We ran transition-state theory on HSE06-D3(BJ)//r²SCAN+rVV10 on the reaction O-H* + Ni(dmap)2 → O-Ni(dmap)* + Hdmap (Ni(dmap)2 = bis(1-dimethylamino-2-propoxo)nickel) on methylated a-SiO2 (SiOCH model) with 2.8 Si-CH3 and 1.4 OH per nm² (1.45 nm² cell, gas at 10 Pa) (remark: not checked against measurements; one patch of a glass that a learned potential made; the slab may have a lower form) and found that its activation energy from the local Arrhenius slope for gaseous product desorption at 250 °C is 1.12 eV and its log10 of the rate coefficient for desorption of the gaseous product in s⁻¹ at 250 °C is 8.6.
We ran transition-state theory on rev-vdW-DF2//r²SCAN+rVV10 (no better than guessing on published processes) on the initial uptake of tricarbonyl(2,3-dimethylbutadiene)ruthenium with no inhibitor on bare NiAl(110) versus methylated amorphous SiO2 (a model of SiOCH), with 2.8 Si-CH3 and 1.4 OH per nm² (precursor at 10 Pa) (remark: this method missed its lab check on sticking probabilities; first steps on ideal surfaces, not a film's selectivity; one patch of a glass that a learned potential made; the limits are for a further step that takes 1 s or no time; the slab may have a lower form; this approach missed its lab check on selectivity; uptake on NiAl(110) may be too high; uptake on SiOCH may be too low) and found that its lower-bound log₁₀ uptake-rate ratio, NiAl(110)/SiOCH, at 250 °C is 11.1, its lower-bound log₁₀ uptake-rate ratio, NiAl(110)/SiOCH, at 350 °C is 7.1, its upper bound on log10(r_NiAl(110)/r_SiOCH) at 250 °C is 15.0 and its upper bound on log10(r_NiAl(110)/r_SiOCH) at 350 °C is 14.0.
When the reaction Hf(NMe2)4 → Hf(NMe2)3* + NMe2* (Hf(NMe2)4 = tetrakis(dimethylamido)hafnium) at a full inhibitor layer of p-toluidine (bound by toluidine → C7H8N* + ½ H2; 1.9 per nm²) on clean ruthenium (0001) surface (1.57 nm² cell, gas at 10 Pa) is calculated with transition-state theory on optB88-vdW//r²SCAN+rVV10 (remark: not checked against measurements; from a constrained structure, not a true saddle; the inhibitors move aside, over an unknown barrier; with estimated vibrations), the decadic logarithm of the rate coefficient in s⁻¹ for reaction out of the adsorbed state at 250 °C is -5.6.
We ran HSE06-D3(BJ)//r²SCAN+rVV10 on the reaction Mo(C6H6)2 → C12H11Mo* + H* (by C-H scission) on wurtzite-type CoO(0001) surface with a bridging OH coverage of 5.7 nm⁻² (model of the native oxide of Co) (1.40 nm² cell) (remark: not checked against measurements; a structure isn't fully relaxed) and found that its energy change of reaction from isolated reactants to adsorbed products is 1.21 eV.